Calculations on CuGeAsTe (R3m, rhombohedral) with r2SCAN+rVV10 (remark: without scattering by electrons; metallic, and in good metals electrons carry most of the heat; the lattice part leaves out scattering by electrons, so may be too high) yield an electronic part of the thermal conductivity (WF law, r2SCAN, 300 K) of 15.00 W/m·K, a lattice thermal conductivity along the a axis at 300 K from the Boltzmann transport equation with r2SCAN of 13.31 W/m·K, a lattice thermal conductivity along the b axis at 300 K (BTE, r2SCAN) of 13.31 W/m·K, a lattice thermal conductivity along the c axis at 300 K (BTE, r2SCAN) of 12.71 W/m·K, a κL (avg., isotopically pure, 300 K, r2SCAN-BTE) of 13.48 W/m·K and a highest principal lattice thermal conductivity (LTC) at 300 K from an r2SCAN phonon BTE calculation of 13.31 W/m·K.